[PBEsol ΔSCF on r2SCAN+rVV10 geometries] bare (1̄11) surface of monoclinic HfO₂, surface Hf atom (bonded to 6 O, and to Cl of the adsorbate; 1.3 Å below the adsorbate-free surface's top heavy atom; one of 2 alike) beside intact adsorbed BCl3, surface concentration Γ = 0.76 nm⁻² (remark: its lab check passed, but had no case like this; less sure for a transition metal in a compound): hafnium 4f7/2 core-electron binding energy shift (ΔCEBE) from the same level in the substrate = 0.10 eV